First-principles data

We ran r2SCAN meta-GGA on the Ag3ZnIn3(0001) surface (space group P63/mmc) (4.5 Å thin film) and found that its avg. NN distance rNN is 2.766 angstrom, its slab thickness d between the centres of the outermost atoms is 2.307 angstrom and its smallest interatomic separation is 2.755 angstrom.